{"formula": "CH₂CCC on Ni/Si-terminated NiSi(111) in the presence of preadsorbed silicon (13.0 × 10¹⁴ atoms/cm²)", "case": "lateral cell area: 1.16 nm²", "xc": "RPBE//rev-vdW-DF2", "remark": "the same calculation in rev-vdW-DF2 missed its lab check on clean surfaces; the surface itself rearranges", "formation energy w.r.t. CH₄(g) + H₂(g) [eV]": 7.43, "ΔE_ads relative to the clean surface (positive = weaker adsorption) [eV]": 1.06}
{"formula": "reaction Mo(OH)* → Mo* + OH* on Si-terminated hexagonal MoSi2(10-11)", "xc": "harmonic transition-state theory on optB88-vdW//rev-vdW-DF2", "remark": "the same calculation in rev-vdW-DF2 missed its lab check on barriers; the saddle has no imaginary mode on a rigid slab", "base-10 logarithm of the forward reaction rate constant in s⁻¹ at 200 °C": 5.0, "base-10 logarithm of the forward reaction rate constant in s⁻¹ at 300 °C": 6.2, "base-10 logarithm of the forward reaction rate constant in s⁻¹ at 400 °C": 7.0, "log10 of the reverse rate constant in s⁻¹ at 300 °C, per site at unit coverages": 9.5}
{"formula": "hydrogen-passivated (2×1) reconstruction of the silicon (001) surface, outside the reaction site", "case": "reaction Si2Cl6(g) → SiCl3* + SiCl3* (dissociative adsorption) at the two atoms of one dimer (bare Si and bare Si), lateral cell area of 2.36 nm²", "xc": "r2SCAN+rVV10", "remark": "not checked against measurements", "adsorption energy prior to reaction, negative for binding [eV]": -0.51, "reaction energy relative to the separated reactants [eV]": -3.00}
{"formula": "alpha-quartz SiO2", "sg": "P3221", "case": "C on O's site next to Ga on Si's site, charge -1, spin 1, about C1 symmetry, nucleus: C with 1 Si at 1.77 Å and 1 Ga at 1.89 Å, part of the defect and with the most spin", "xc": "DD-PBE0 on HSE06 geometries", "¹³C Fermi contact term a [MHz]": 111, "anisotropic ¹³C HFC A_aniso (A∥ = A_iso + 2A_aniso) [MHz]": -36.2, "integrated spin magnetization in the atom's Voronoi volume [electrons]": 1.724}
{"formula": "dissociation of TiI₄* into TiI₃* and I* on the Si-terminated C54 TiSi₂(111) surface precovered with 10.3 Cl atoms/nm²", "case": "lateral cell area: 1.36 nm²", "xc": "harmonic transition-state theory on r2SCAN+rVV10//rev-vdW-DF2", "remark": "the same calculation in rev-vdW-DF2 missed its lab check on clean surfaces' barriers; the surface itself rearranges; the layer rearranges into a lower form than its reference; it may split as it lands; the layer has a lower arrangement that the search missed; counts from the reactant's rearranged layer; the top may be too high, as its layer is in a higher form than the reactant's; may include a further rebuilding of the surface; may be too fast, as any rise to the separated fragments isn't counted", "base-10 logarithm of the forward reaction rate constant in s⁻¹ at 200 °C": -3.7, "base-10 logarithm of the forward reaction rate constant in s⁻¹ at 300 °C": -0.9, "base-10 logarithm of the forward reaction rate constant in s⁻¹ at 400 °C": 1.0}
{"formula": "C", "sg": "Fd-3m", "case": "Mo on C's site, charge +1, 1 unpaired electron, no free-carrier scattering, 1e20 defects/cm³", "xc": "r2SCAN + T-matrix and Boltzmann transport", "remark": "this method missed its lab check on dopants that give free carriers; leaves out scattering by the defect's spin or reorientation; rough, as its electronic state depends on the k-points", "phonon thermal conductivity degradation (T = 300 K) [%]": 85, "additional thermal resistivity at 300 K [m K/kW]": 2.4}
{"formula": "complexation of aqueous B(OH)₃ by C₄H₆O₆ to form B(C₄H₄O₆)(OH) plus 2 H₂O", "case": "ligand, in any protonation state: L-tartrate", "xc": "ωB97M-V/SMD//B3LYP-D4 with no outer waters", "remark": "not checked against measurements, and ωB97M-V/SMD's mean absolute error on binding constants is 8.1 log units", "log K value for the reaction at 25 °C": -2.8, "standard Gibbs energy of reaction (Δ_rG°) at 25 °C [kJ/mol]": 15.7}
{"formula": "initially clean Cu(111) with 4.6 Br atoms added per nm²", "case": "recoil ejection of Br from the surface, outward normal impulse on the bromine atom, bound to the surface via 3 copper neighbors and recessed 0.01 Å from the highest atom, recoil energy 3.613 eV, one trajectory in a 0.66 nm² cell at 0 K", "xc": "r2SCAN molecular dynamics", "E_kin,⊥ of the Br atom at 17.54 fs [eV]": 3.08, "E_kin,⊥ of the Br atom at 38.74 fs [eV]": 2.18, "E_kin,⊥ of the Br atom at 64.41 fs [eV]": 1.43, "E_kin,⊥ of the Br atom at 90.59 fs [eV]": 0.98, "E_kin,⊥ of the Br atom at 126.33 fs [eV]": 0.66}
{"formula": "the gas-phase dissociative electron attachment e⁻ + SiMe2(NiPr2) → SiMe(NiPr2) + CH3⁻", "xc": "r2SCAN-D4//ωB97X-D3(BJ)", "remark": "not checked against measurements", "E_th (thermochemical, 0 K) [eV]": 2.25}
{"formula": "IGZO (InGaZnO₄)", "sg": "No. 10", "case": "vacancy–H defect pair (V_Ga–Hᵢ), ordered cations, spin moment of 0 μB in the 0 charge state and 1 μB in the -1 charge state, with the 0 state in a metastable geometry", "xc": "HISS", "remark": "one charge is never the lowest (negative U); a lower electronic state was found; one charge would lose its carrier to a band; this method missed its lab check", "acceptor level (0/-) above E_v [eV]": -0.45, "acceptor level (0/-) below E_c [eV]": 4.49}
{"formula": "tungsten disilicide (WSi₂)", "sg": "No. 139", "case": "freestanding 0.68 nm thick membrane with (110) surface orientation, made, 3 layers of atoms, upper face decorated with ordered chlorine adatoms (5.6 nm⁻²), J ∥ [11̄0], T = 300 K", "xc": "PBEsol on rescaled r2SCAN geometries", "remark": "not checked against measurements", "ballistic-limit G/W (chemical potential shift Δμ = -0.2 eV) [G₀/nm]": 3.41, "ballistic-limit G/W (chemical potential shift Δμ = -0.1 eV) [G₀/nm]": 4.81, "ballistic-limit G/W (chemical potential shift Δμ = +0.1 eV) [G₀/nm]": 4.77, "ballistic-limit G/W (chemical potential shift Δμ = +0.2 eV) [G₀/nm]": 4.63}
{"formula": "SrCd2Ga2", "sg": "I4/mmm", "case": "r2SCAN structure", "xc": "HSE06 + Boltzmann transport with a constant mean free path", "remark": "not checked against measurements", "transverse Lorentz-force magnetoresistance Δρ/ρ (mean over three axes, B × MFP = 100 T nm) [%]": 0.86, "transverse Lorentz-force magnetoresistance Δρ/ρ (mean over three axes, B × MFP = 1000 T nm) [%]": 29, "longitudinal orbital magnetoresistance Δρ/ρ at Bℓ = 100 T nm, averaged over three axes [%]": 0.29, "longitudinal orbital magnetoresistance Δρ/ρ at Bℓ = 1000 T nm, averaged over three axes [%]": 8.9}
{"formula": "F⁻ formation from gaseous TeOF₄ by electron-induced ion-pair dissociation, leaving TeOF₃⁺", "xc": "PBE0-D3(BJ)//ωB97X-D3(BJ)", "remark": "not checked against measurements; a ground state's spin is unsure", "E_th (thermochemical, 0 K) [eV]": 10.72}
{"formula": "the reaction RuH(PF3)* → RuH* + PF3* on Ru(0001)", "xc": "harmonic transition-state theory on rev-vdW-DF2", "remark": "this method missed its lab check on barriers; a bond is so stretched that an adsorbate may be little more than its pieces; a ligand is bound by another atom than usual; the barrier may be far too high, as the path may not begin at the reactant's lowest pose; the path may not begin at the reactant's pose; the saddle is mainly another motion than the bond's breaking", "base-10 logarithm of the forward reaction rate constant in s⁻¹ at 200 °C": 7.1, "base-10 logarithm of the forward reaction rate constant in s⁻¹ at 300 °C": 8.0, "base-10 logarithm of the forward reaction rate constant in s⁻¹ at 400 °C": 8.7}
{"formula": "isolated neutral Co–Ni diatomic system", "case": "lowest-energy electronic solution found, head-on encounter, energy as E_CM", "xc": "scalar-relativistic r2SCAN", "remark": "not checked against measurements", "apsis of the collision at 1000 eV [Å]": 0.523, "apsis of the collision at 3000 eV [Å]": 0.3734}
{"formula": "a single Si adatom on bare CoSi2(111), ending in a Si-Co-Si trilayer", "xc": "RPBE", "remark": "the same calculation in r2SCAN+rVV10 missed its lab check on barriers", "minimum activation energy for surface diffusion by hopping [eV]": 0.674}
{"formula": "molybdenum (Mo)", "sg": "No. 229", "case": "substitutional Rh atom (RhMo)", "xc": "optB86b-vdW on r2SCAN geometries", "remark": "not checked against measurements", "E_sol(Rh) vs. bulk Rh [eV]": 0.49}
{"formula": "three-step thermal ALD process for NiAl on the Al/Ni-terminated (110) surface of NiAl with Ni(Me-amd)2, AlCl₃ and H₂ dosed in that order", "case": "doses: 10 Pa for 2 s then 100 Pa for 10 s then 100 Pa for 10 s, with 5 s purges, Me-amd: N,N'-dimethylacetamidinate", "xc": "a mean-field microkinetic model on RPBE//rev-vdW-DF2 (worse than guessing on published processes)", "remark": "this model missed its lab check; growth from the precursor alone may be false; the precursor already loosens a ligand as it lands; the model has no sink for the precursor's carbon, so any that stays limits growth; unlimited, CVD-like growth from an endless supply of gas, off the film's composition, with solid C favoured; not yet steady", "net areal density of Al atoms added per cycle at 200 °C [atoms/nm²]": 0.00, "net areal density of Ni atoms added per cycle at 200 °C [atoms/nm²]": 0.70}
{"formula": "wurtzite aluminum nitride", "sg": "No. 186", "case": "N vacancy (VN), charge -2, spin 1/2, about Cs symmetry, nucleus: Al with 3 N at 2.02 to 2.04 Å, with the most spin", "xc": "PBEsol on HSE06 geometries", "remark": "the isotropic part lacks core polarization", "isotropic component of the aluminum-27 hyperfine interaction [MHz]": 7.74, "²⁷Al anisotropic hyperfine constant b (A∥ = a + 2b) [MHz]": -10.3}
{"formula": "hydroxylated m-HfO₂(1̄11) slab with 2.3 singly coordinated and 2.3 bridge-bonded OH groups per nm² of surface", "case": "I atom (bonded to Hf of the surface; accepting an H bond from O) of reacted HI (split into I (on Hf) and H (on O)), at a coverage of 0.76/nm²", "xc": "r2SCAN on r2SCAN+rVV10 geometries", "remark": "other products may be lower", "I Bader charge (ground state) [e]": -0.65, "Q_Bader of I (final state, incl. core-hole charge) [e]": 0.09, "change in adsorbate Bader electron population from the ground state to the core-hole state (overestimates electron transfer)": 0.26}
{"formula": "P-doped Σ9 (221)[11̄0] symmetric tilt grain boundary in fcc Ir", "case": "interstitial solute, areal density 4.51 nm⁻²", "xc": "DFT (r2SCAN)", "d_min(P-Ir) [Å]": 2.25, "closest P-P approach [Å]": 2.72, "Bader charge of the P solute [e]": 0.35, "solute-induced expansion normal to the boundary (relative to the clean boundary) [Å]": 0.36}
{"formula": "cadmium telluride (CdTe)", "sg": "No. 216", "case": "coherent twin interface on the (111) plane, rotational twin, n-type, carrier concentration 2×10^20 cm^-3", "xc": "LDA on r2SCAN geometries", "remark": "not checked against measurements", "planar fault energy [mJ/m²]": 8.0}
{"formula": "SiO₂ etching in water (cluster Si(OH)F₂-OSiH₃, Si-O bond broken by 2 HF)", "case": "reactants plus 3 explicit H2O, preformed etchant complex conc. 1 M, associative mechanism", "xc": "DLPNO-CCSD(T)/CBS//B3LYP-D4 plus ωB97M-V/SMD solvation", "remark": "this method missed its lab check; a structure keeps a stray imaginary mode", "free energy of adduct intermediate IM3 with respect to the isolated reactants at 25 °C [kJ/mol]": 16.7}
{"formula": "originally bare rutile-type TiO₂(110) slab with 7.8 O nm⁻² removed and 2 Cl added in place of each", "case": "A = 1.15 nm² per surface cell", "xc": "HSE06//r2SCAN+rVV10", "remark": "a rebuilt layer, which a real surface needn't reach; sensitive to the slab's thickness", "valence band maximum of the slab's upper half relative to vacuum [eV]": -8.69, "vacuum-referenced CBM projected on the upper half of the slab [eV]": -5.95}
{"formula": "amorphous indium gallium zinc oxide with an atomic ratio of In:Ga:Zn = 2:2:1", "case": "In atom (bonded to 6 O; 2.60 Å from the defect) at interstitial H (charge -1; as a hydroxyl; nearest metals Ga at 2.3 Å, In at 2.6 Å, In at 2.7 Å, Ga at 2.7 Å and In at 2.9 Å)", "xc": "HSE06 on r2SCAN geometries", "remark": "such values missed their lab check, which had only other elements; a learned potential made the glass; the structure isn't a minimum in HSE06; metals trap two of the electrons, and in HSE06 such forms are almost never as stable as charge +1; the sign means little, as η is near 1", "nuclear quadrupole interaction constant C_Q(¹¹⁵In) [MHz]": -193}
{"formula": "gas-phase dissociation NEt3 → CH3CHN(CH2CH3)2 + H", "case": "parent molecule: triethylamine", "xc": "PBE0-D3(BJ)//ωB97X-D3(BJ)", "remark": "not checked against measurements", "bond cleavage energy at 0 K [eV]": 3.61}
{"formula": "gas-phase dissociation AlCl(NMe2) → AlCl + NMe2", "xc": "ωB97M-V//ωB97X-D3(BJ)", "remark": "not checked against measurements", "bond cleavage energy at 0 K [eV]": 1.69}
{"formula": "amorphous indium gallium zinc oxide with an atomic ratio of In:Ga:Zn = 2:1:1", "case": "Ga atom (bonded to 5 O at 1.88 to 2.02 Å), pristine, quenched model 4", "xc": "LAK on r2SCAN geometries", "remark": "such values missed their lab check; a learned potential made the glass", "⁷¹Ga NMR quadrupolar coupling parameter C_Q [MHz]": 15.1}
{"formula": "β-Si₃N₄(0001) (NH₂: 6.0 nm⁻², NH: 6.0 nm⁻²)", "case": "band of the bend of NH bonded to two Si (the lower in wavenumber of 2 such; one mode per cell) at the reacting site before the step N-H* + Hf(NEtMe)4 → N-Hf(NEtMe)3* + HNEtMe, A_cell = 1.5 nm²", "xc": "DFT (PBEsol)", "remark": "not checked against measurements", "out-of-plane IR intensity per cell [km/mol]": 3.5}
{"formula": "one Na atom on free-standing monolayer graphene with a single C vacancy at 6% biaxial stretching", "xc": "RPBE on r2SCAN+rVV10 geometries", "remark": "the same calculation in r2SCAN+rVV10 missed its lab check", "E_ads at the most favorable site, referenced to the isolated atom, positive for binding [eV]": 2.23, "energy of the lowest-energy site referenced to the adatom on the pristine sheet [eV]": -1.23}
{"formula": "a-Al₂O₃ functionalized with OH at 7.2 groups/nm²", "case": "surface O atom (bonded to H and 2 Al; donating an H bond to O; 3.0 Å below the adsorbate-free surface's top heavy atom) beside reacted F2 (split into 2 × F (on Al)), at a coverage of 0.90/nm²", "xc": "r2SCAN+rVV10", "remark": "one small patch, and a learned potential made the glass; the surface is metastable, as it has a lower form; other products may be lower", "O–H bond length [Å]": 1.00, "length of the shortest oxygen–aluminum bond [Å]": 1.78, "maximum O–Al bond length [Å]": 1.81, "H-to-acceptor separation in the H bond donated to oxygen [Å]": 1.64}
{"formula": "gas-phase reaction Si(OMe)3(dmp) → Si(OMe)3 + dmp", "case": "dmp: 3-dimethylaminopropyl", "xc": "a collision-limit estimate on CCSD(T)//PBE0-D3(BJ)", "remark": "not checked against measurements", "log10 k_∞ (s⁻¹), upper bound, 200 °C": -22.2, "log10 k_∞ (s⁻¹), upper bound, 300 °C": -14.5, "log10 k_∞ (s⁻¹), upper bound, 400 °C": -9.2}